Formula	Case	Method	Remark	E(TS) − E(neutral DB) − E(H2, gas) − E(hole at Si0.5Ge0.5 VBM) [eV]	Product-state energy referenced to the neutral dangling bond alone, gaseous H2 and a hole at the valence band edge of Si0.5Ge0.5 [eV]
a Si dangling bond (backed by two Si and one Ge) near the interface of HfO2/SiO2 on Si0.5Ge0.5(001) strained to Si	0.6 Å into the Si0.5Ge0.5 from interface 4, the lower (001) face of Si0.5Ge0.5 against SiO2, total charge +1, reaction: Si-H + H on an anion → bare Si + H2	HISS	one path at one site in one model; the same calculation in HSE06 missed its lab check	0.87	0.54